We ran r²SCAN on SrCa5S6 in C2/m and found that its average partial charge on strontium by Bader partitioning is 1.51 e, its average partial charge on calcium by Bader partitioning is 1.53 e and its average partial charge on sulfur by Bader partitioning is -1.52 e.

When Ta3Ir4Zn in P4/mmm is calculated with r²SCAN, the average partial charge on tantalum by Bader partitioning is 1.40 e, the average partial charge on iridium by Bader partitioning is -1.18 e and the average partial charge on zinc by Bader partitioning is 0.53 e.

When Cu8SiSe6 in Pmn21 is calculated with r²SCAN, the average partial charge on copper by Bader partitioning is 0.37 e, the average partial charge on silicon by Bader partitioning is 2.30 e and the average partial charge on selenium by Bader partitioning is -0.88 e.

When C28H20Br2HgN8O2 in P-1 is calculated with r2SCAN+rVV10, the average partial charge on mercury by Bader partitioning is 0.82 e, the average partial charge on carbon by Bader partitioning is 0.37 e, the average partial charge on oxygen by Bader partitioning is -1.22 e, the average partial charge on nitrogen by Bader partitioning is -1.30 e, the average partial charge on hydrogen by Bader partitioning is 0.13 e and the average partial charge on bromine by Bader partitioning is -0.47 e.